* SrNi4Sb2 [R-3m]: DFT (r2SCAN) average Bader volume of Sr 20.0 Å3, average Bader volume of Ni 12.8 Å3, average Bader volume of Sb 27.2 Å3
* BaHfIr [#129]: DFT (r2SCAN) average Bader volume of Ba 38.7 Å3, average Bader volume of Hf 15.7 Å3, average Bader volume of Ir 43.0 Å3
* Ba3Sn2P4 [#15]: r²SCAN+rVV10 average Bader volume of Ba 29.2 Å3, average Bader volume of Sn 24.9 Å3, average Bader volume of P 37.1 Å3
* LaPdSi [#14]: DFT (r2SCAN) average Bader volume of La 21.8 Å3, average Bader volume of Pd 22.7 Å3, average Bader volume of Si 20.5 Å3
* Ca5FePb3 [#193]: DFT (r2SCAN) average Bader volume of Ca 15.9 Å3, average Bader volume of Fe 31.2 Å3, average Bader volume of Pb 51.1 Å3
* V12Ge3P [#47]: DFT (r2SCAN) average Bader volume of V 11.4 Å3, average Bader volume of Ge 18.0 Å3, average Bader volume of P 17.5 Å3
* La2W2C3 [#14]: DFT (r2SCAN) average Bader volume of La 21.1 Å3, average Bader volume of W 15.9 Å3, average Bader volume of C 13.6 Å3
* KRhO2 [#166]: DFT (r2SCAN) average Bader volume of K 15.8 Å3, average Bader volume of Rh 12.8 Å3, average Bader volume of O 10.8 Å3
* VMn2Pd9 [P4/mmm]: DFT (r2SCAN) average Bader volume of V 10.0 Å3, average Bader volume of Mn 10.9 Å3, average Bader volume of Pd 16.1 Å3
* HfZn11Al [#12]: DFT (r2SCAN) average Bader volume of Hf 16.9 Å3, average Bader volume of Zn 14.9 Å3, average Bader volume of Al 9.7 Å3
* LiHgPS4 [I-4]: DFT (r2SCAN) average Bader volume of Li 3.7 Å3, average Bader volume of Hg 24.5 Å3, average Bader volume of P 10.3 Å3, average Bader volume of S 31.3 Å3
* Pt8GaAl2 [#71]: DFT (r2SCAN) average Bader volume of Pt 18.5 Å3, average Bader volume of Ga 10.0 Å3, average Bader volume of Al 4.5 Å3
* La3Pt2Au4 [#12]: DFT (r2SCAN) average Bader volume of La 21.0 Å3, average Bader volume of Pt 25.5 Å3, average Bader volume of Au 24.9 Å3
* hexagonal GeSb4Te7 [P-3m1]: r²SCAN+rVV10 average Bader volume of Ge 20.2 Å3, average Bader volume of Sb 25.7 Å3, average Bader volume of Te 36.7 Å3
* Lu5Pt3 [#193]: DFT (r2SCAN) average Bader volume of Lu 16.8 Å3, average Bader volume of Pt 30.9 Å3
* Ti4PdCu [Cmmm]: DFT (r2SCAN) average Bader volume of Ti 13.1 Å3, average Bader volume of Pd 21.9 Å3, average Bader volume of Cu 17.2 Å3
* C14H14Cl2N2O4Zn [C2/c]: r²SCAN+rVV10 average Bader volume of N 12.7 Å3, average Bader volume of H 4.9 Å3, average Bader volume of Zn 11.9 Å3, average Bader volume of C 10.0 Å3, average Bader volume of O 18.1 Å3, average Bader volume of Cl 31.2 Å3
* NaAc(CO3)2 [#26]: DFT (r2SCAN) average Bader volume of Na 8.6 Å3, average Bader volume of Ac 20.4 Å3, average Bader volume of C 3.4 Å3, average Bader volume of O 15.2 Å3
* Nb4CoRu5 [C2/m]: DFT (r2SCAN) average Bader volume of Nb 12.8 Å3, average Bader volume of Co 13.2 Å3, average Bader volume of Ru 17.5 Å3
* C18H12Fe2O7S [#2]: r²SCAN+rVV10 average Bader volume of Fe 9.1 Å3, average Bader volume of H 6.4 Å3, average Bader volume of C 9.7 Å3, average Bader volume of O 18.2 Å3, average Bader volume of S 21.9 Å3
* Ba2Au6SiBi [#166]: DFT (r2SCAN) average Bader volume of Ba 28.5 Å3, average Bader volume of Au 25.9 Å3, average Bader volume of Si 10.8 Å3, average Bader volume of Bi 31.9 Å3
* CaPd2SbH [Cmcm]: DFT (r2SCAN) average Bader volume of Ca 14.3 Å3, average Bader volume of Pd 21.9 Å3, average Bader volume of Sb 23.0 Å3, average Bader volume of H 6.5 Å3
* MgMn6SiO12 [#142]: r²SCAN+U average Bader volume of Mg 5.1 Å3, average Bader volume of Mn 8.1 Å3, average Bader volume of Si 2.7 Å3, average Bader volume of O 12.5 Å3
* PtGeSb [#14]: DFT (r2SCAN) average Bader volume of Pt 21.6 Å3, average Bader volume of Ge 17.1 Å3, average Bader volume of Sb 23.1 Å3
* ThOSe [#129]: DFT (r2SCAN) average Bader volume of Th 18.5 Å3, average Bader volume of O 11.7 Å3, average Bader volume of Se 27.4 Å3
* IrPtCu2 [#166]: DFT (r2SCAN) average Bader volume of Ir 15.9 Å3, average Bader volume of Pt 16.2 Å3, average Bader volume of Cu 10.7 Å3
* Ca8Sb5S [#82]: r²SCAN+rVV10 average Bader volume of Ca 15.2 Å3, average Bader volume of Sb 49.1 Å3, average Bader volume of S 37.2 Å3
* Zr5TiN6 [#12]: DFT (r2SCAN) average Bader volume of Zr 11.3 Å3, average Bader volume of Ti 8.7 Å3, average Bader volume of N 12.5 Å3
* Ta2NbFe3 [#123]: DFT (r2SCAN) average Bader volume of Ta 14.7 Å3, average Bader volume of Nb 14.5 Å3, average Bader volume of Fe 14.2 Å3
* Cs2ReBr5Cl [#107]: r²SCAN+rVV10 average Bader volume of Cs 36.2 Å3, average Bader volume of Re 14.7 Å3, average Bader volume of Br 35.3 Å3, average Bader volume of Cl 31.3 Å3
* V3W2O12 [#60]: r²SCAN+U average Bader volume of V 8.3 Å3, average Bader volume of W 9.2 Å3, average Bader volume of O 17.1 Å3
* Yb3Pd2Ga9 [#71]: DFT (r2SCAN) average Bader volume of Yb 16.0 Å3, average Bader volume of Pd 19.8 Å3, average Bader volume of Ga 18.1 Å3